crystal & space group & theory & result \\
\hline
Au$_3$Pd$_2$Pt & P$\bar{1}$ & r²SCAN & mean Bader basin volume (Pd) 14.9 Å³; mean Bader basin volume (Pt) 16.9 Å³; mean Bader basin volume (Au) 16.9 Å³ \\
PtSiYb & Pnma & r²SCAN & mean Bader basin volume (Yb) 14.7 Å³; mean Bader basin volume (Pt) 24.6 Å³; mean Bader basin volume (Si) 15.4 Å³ \\
Mg$_2$Pd$_8$Sn & C2/m & r²SCAN & mean Bader basin volume (Mg) 5.5 Å³; mean Bader basin volume (Pd) 18.1 Å³; mean Bader basin volume (Sn) 15.5 Å³ \\
Ba$_2$Ca$_9$Sr & P4/mmm & r²SCAN & mean Bader basin volume (Ba) 42.9 Å³; mean Bader basin volume (Sr) 32.1 Å³; mean Bader basin volume (Ca) 50.6 Å³ \\